When 4H-SiC (P63mc) with As on 0.781% of the Si sites (3.8×10²⁰ cm⁻³) (periodic array of neutral dopants, site beside 4 C (quasi-cubic), at the undoped r2SCAN lattice, site symmetry 3m, no spin-orbit coupling) is calculated with TASK on r2SCAN geometries (remark: not checked against measurements; another form is close in energy, and other methods may prefer it), the number of free electrons donated by each dopant atom is 1.
When a Cl atom (in Cl4Ta; bonded to Ta, and to Ir of the surface; Cl-Ta 2.56 Å, Cl-surface Ir 2.40 Å; one of 2 alike) of reacted TaCl5 (split into Cl4Ta (on Ir and O) and Cl (on Ir)) on (2×2) phase of fcc-site O on Ir(111) at 1/4 ML coverage (surface coverage 0.98 nm⁻²) is calculated with r2SCAN ΔSCF on r2SCAN+rVV10 geometries (remark: its lab check passed, but had no case like this; other products may be lower), the binding energy of the Cl 2p3/2 photoemission line (zero at the Fermi level, calibrated using one measured line) is 198.01 eV.
We ran HSE06 on r2SCAN geometries on a Ga atom (with a share of the trapped electrons; neighbours O at 1.85, 1.96 and 2.06 Å; nearest metal Zn at 2.41 Å; 1.71 Å from the defect) at an O vacancy (charge 0; the missing O was bonded to 2 Ga and 1 Zn; nearest metals Ga at 1.7 Å, Ga at 1.8 Å, Zn at 1.9 Å, Zn at 2.9 Å and Zn at 3.6 Å) in low-density amorphous InGaZnO4 (5.24 g/cm³) (remark: such values missed their lab check; a learned potential made the glass) and found that its ⁷¹Ga C_Q is -35.2 MHz and its asymmetry parameter of the nuclear quadrupole interaction is 0.55.
When Mg-Ti co-doped wurtzite GaN with 16.7% Mg and 16.7% Ti on the cation sites ((0001) film, equibiaxial strain -2%, one SQS realization (Ga32Mg8Ti8N48), single polarization domain) is calculated with r2SCAN+rVV10 (remark: this method missed its lab check), the d33,f along the film normal is 2.18 pm/V.
When 2H-WS2 (P63/mmc) with a substitutional As_S density of 5.7×10²⁰ cm⁻³ (1.56% of the S sublattice) (layered bulk, periodic dopants (q = 0), undoped r2SCAN+rVV10 cell, w/o SOC) is calculated with HSE06 on r2SCAN+rVV10 geometries (remark: not checked against measurements), the Fermi energy below the valence band edge for jellium doping of the pure host to the same hole density is 0.395 eV.
We ran optB88-vdW//r2SCAN+rVV10 on tricarbonyl(trimethylenemethane)ruthenium adsorbed on a full inhibitor layer of aniline (bound by aniline → aniline*; 1.8 per nm²), less one molecule per cell, on bare Pt(111) (1.67 nm² cell) (remark: not checked against measurements) and found that its molecular adsorption energy (negative if bound) is -3.41 eV.
When polar orthorhombic (Pca21) Hf0.5Zr0.5O2 with Si on 6.25% of the cation sites ((001) film at -2% biaxial strain, one quasi-random Hf15Zr15Si2O64 cell, uniform polarization reversal with oxygen crossing the cation planes, through Pbcm) is calculated with HSE06 on r2SCAN+rVV10 geometries, the calculated E_gap (at the transition state) is 5.58 eV.
When the reaction Ge2H6(g) + H* → GeH3* + GeH4(g) (exchange with a surface group; the molecule's Ge atom gives one of its own H atoms to the leaving group, and takes the surface's) at a surface Si atom on Si(110)-H surface (cell cross-section 1.25 nm² parallel to the surface) is calculated with r2SCAN+rVV10, the change in activation energy on including ZPE, with the adsorbed state as the initial state is -0.08 eV, the change in the transition-state energy on including ZPE, versus separated reactants is -0.07 eV, the zero-point correction to E_ads before reaction is 0.02 eV and the zero-point vibrational contribution to the energy of reaction, from isolated reactants to isolated products is -0.02 eV.
When fcc-Rh(111)/hcp-Re(0001)/fcc-Rh(111) with a 4-atomic-layer Re film (stack read upward, imposed strain up to 1.7%, close-packed rows along a common direction, upper lead aligned with the lower) is calculated with DFT-r2SCAN (remark: an idealized interface; a lower structure may exist), the interlayer distance between Re and the upper Rh is 2.14 Å and the min. Re-Rh bond distance (Re to top Rh) is 2.65 Å.
When a Pd(La) center in hexagonal lanthanum(III) oxide is calculated with DFT-HSE06, the Pd–O nearest-neighbour bond length for charge -1 is 2.00 Å, the off-center distance of the Pd dopant, charge state -1 is 1.15 Å, the Pd–O nearest-neighbour bond length for charge -3 is 2.05 Å and the off-center distance of the Pd dopant, charge state -3 is 1.22 Å.
We ran scalar-relativistic r2SCAN on an isolated neutral Zn–Rh atom pair (screened-to-unscreened ratio of the internuclear potential, for the lowest state found) (remark: not checked against measurements) and found that its screening function φ(1.3 Å) is 0.00230, its screening function φ(1.4 Å) is 0.00154, its screening function φ(1.5 Å) is 0.00101, its screening function φ(1.6 Å) is 0.000635, its screening function φ(1.8 Å) is 0.000184 and its screening function φ(2 Å) is -3.26e-05.
We ran PBE0-D3(BJ)//ωB97X-D3(BJ) on the I-loss channel forming ZrI⁻ in DEA to gaseous ZrI2 (remark: not checked against measurements) and found that its 0 K thermochemical limit for the reaction is 2.79 eV.